Cs2La2SSe3 (space group P3m1) by r2SCAN+D3(BJ) (remark: without LO-TO splitting) -> highest-frequency Γ mode without LO–TO splitting 236 1/cm
ordered Sn0.75Ge0.25O2 (space group #115), under an applied pressure of 2.5 GPa by DFT-r2SCAN (remark: without LO-TO splitting) -> highest-frequency Γ mode without LO–TO splitting 809 1/cm
LaAu5Zn (space group #119) by PET-OMat-S (machine-learned potential) (remark: without LO-TO splitting) -> highest-frequency Γ mode without LO–TO splitting 171 1/cm
delafossite ScCuO2 (space group #166), (11-20)-plane biaxial strain: +1.5% by DFT-r2SCAN (remark: without LO-TO splitting) -> highest-frequency Γ mode without LO–TO splitting 673 1/cm
SnPtGe (space group F-43m) by DFT-PBEsol (remark: without LO-TO splitting) -> highest-frequency Γ mode without LO–TO splitting 160 1/cm
Ru6Ge2Si (space group P-6) by DFT-PBEsol (remark: without LO-TO splitting) -> highest-frequency Γ mode without LO–TO splitting 425 1/cm
VNbGe4 (space group C2/m) by DFT-r2SCAN (remark: without LO-TO splitting) -> highest-frequency Γ mode without LO–TO splitting 251 1/cm
TiTe3 (space group #11) by r2SCAN+D3(BJ) (remark: without LO-TO splitting) -> highest-frequency Γ mode without LO–TO splitting 258 1/cm